Computed values

Compound	System	Method	Remark	Segregation energy from a substitutional site in bulk Mo (negative if bound) [eV]
Al at the Σ13 (431)[-111] STGB in bcc Mo	substitutional at a Mo site 2.9 Å from the GB plane, one solute per 1.01 nm²	r²SCAN	this method missed its lab check	0.01